Simulation summary

Within PBEsol on r2SCAN geometries, Rh impurity in dimolybdenum carbide (#60) (rich limits from the elemental reference phases or the onset of spontaneous vacancy formation, neglecting secondary compound phases) (remark: not checked against measurements) is found to have a Q_int (equilibrium, Mo-rich, from the most stable site) of 5.10 eV and a Q_int (equilibrium, C-rich, from the most stable site) of 5.40 eV.
Dissolved Cd in TaSi2 (P6222) (rich limits set by the pure elements or spontaneous vacancies, ignoring other compounds) was studied in DFT (r2SCAN) (remark: not checked against measurements), where its Q_int (equilibrium, Ta-rich, from the most stable site) equals 6.06 eV and its Q_int (equilibrium, Si-rich, from the most stable site) equals 5.37 eV.